DFT results

Crystal & Space group & Theory & Absorption cross section per particle volume (C$_{abs}$/V) for a small sphere immersed in water, 400 to 700 nm [μm²/μm³] & Absorption cross section per particle volume (C$_{abs}$/V) for a small sphere immersed in water, 700 to 1350 nm [μm²/μm³] \\
\hline
AlNiHo & P$\bar{6}$2m, no. 189 & r2SCAN & 15 & 6.9 \\